Crystal & Symmetry & System & Method & Remark & E$_{vac}$ − E$_{VBM}$ [eV] \\
\hline
BiSc3S6 & P21/m & (20-1) surface & r2SCAN+rVV10 & - & 5.43 \\
Ba2CdAs2 & Cmc21 & (130) surface & r2SCAN & - & 3.24 \\
AgHg2GaSe4 & I-42m & (001) surface & r2SCAN+rVV10 & - & 5.49 \\
Y$_2$MoTe$_3$O$_{12}$ & Pnma & (100)-oriented surface & r2SCAN+rVV10 & - & 6.96 \\
delafossite PrCuO$_2$ & - & (01$\bar{1}$2)-oriented surface & r2SCAN & 4f levels left out & 4.31 \\
Ba$_2$Sr$_5$B$_4$S$_{13}$ & C2/c & (010)-oriented surface & r2SCAN+rVV10 & - & 4.87 \\
Ag9GaSe6 & P213 & (110) surface & r2SCAN+rVV10 & - & 5.65 \\
K$_2$C$_2$O$_4$ (dipotassium oxalate) & Pbam & (111)-oriented surface & r2SCAN+rVV10 & - & 5.14 \\